First-principles data

M06-2X gives SiGe5N8 (Pm) (+3.6% shear, axes [001] and [010]) a calculated lowest direct bandgap of 7.493 eV.

r2SCAN meta-GGA predicts that Ni7Sn (P-6m2) (ε_biax = -3.6% in the (0001) plane) has an atomic volume of 11 Å^3/atom.